LaSi2TaO8(1 0 0) surface (I-4m2), film thickness 3.4 Å
functional: SevenNet-0 (machine-learned potential)
surface formation energy: 0.66 J/m²

TaW(0 1 0) surface (Cmmm), film thickness 6.9 Å
functional: r2SCAN
work function: 4.92 eV

LaRh3B2 (P6/mmm)
functional: LAK
density of electronic states g(E) within roughly 0.4 eV on either side of the Fermi level: 0.422 states/eV per atom

Ge2Sb2Se2TeS2 (Cm)
functional: PBE
ΔHf: -0.16 eV atom⁻¹

LiNbS3(11-20) surface (R3c), film thickness 9.5 Å
functional: PBEsol
electron affinity χ: 5.23 eV

NiCuZn2(1 1 0) surface (Pmmm), film thickness 10.4 Å
functional: PBEsol
work function: 4.83 eV

Cd3HgSeS3 (Pm)
functional: PET-MAD-S 1.6+D3(BJ) (machine-learned potential)
Hill-averaged shear modulus GH: 14.17 GPa
polycrystalline Young's modulus (Hill): 39.31 GPa
highest zone-center phonon frequency of the computed cell: 290.8 1/cm
ΔE_mix vs. Pm Cd3HgSe4 and Pm Cd3HgS4: 9.065 meV per atom

GaAl4As5(1 0 0) surface (Imm2), film thickness 8.1 Å
functional: HSE06@PBE
calculated Eg (direct): 1.839 eV

PtNiSi2 (P4mm), (110) surface, 4.6 Å film
functional: PBE
work function: 4.85 eV

InGaS2 (P6_3mc), atomically thin sheet, 2L
functional: HSE06@PBE
calculated bandgap: 2.25 eV

Cd2SSe (P3m1), point defect Ga_Cd (next to 1 S and 3 Se), site fraction 1/18
functional: PBEsol
a-axis length: 4.212 Å
unit cell dimension c: 6.895 Å
avg. dopant–NN distance (4 neighbors): 2.433 Å
relative change in volume per atom: -0.197 %

Be4Se3S (P-43m)
functional: PET-OMat-S (machine-learned potential)
ΔE_mix vs. F-43m BeSe and F-43m BeS: 11.49 meV per atom